Calculated properties

Formula  System  Theory  Work function φ [eV]
Y2Pt6Al  film with its surfaces parallel to the (001) planes, approximately 12 Å thick, indexed in the ordered unit cell, with Cu on the outermost Pt sites  HSE06  3.98